- monoclinic HfO2 (P21/c), Mn on Hf's site, charge +2, spin 5/2, about C1 symmetry, nucleus: Hf with 7 O at 2.02 to 2.29 Å, 3.89 Å from the atom with the most spin: hybrid DFT (HSE06) (remark: hardly checked against measurements for such a metal; the isotropic part lacks core polarization) isotropic ¹⁷⁷Hf hyperfine coupling a -5.39 MHz, axial ¹⁷⁷Hf hyperfine coupling b (A∥ = a + 2b) 0.17 MHz